When the (110) surface plane of Mg2NbPd3 (No. 123) (film 8.2 angstroms in thickness) is calculated with SG4, the density of states within about 0.2 eV of the Fermi level is 0.602 states/eV per atom.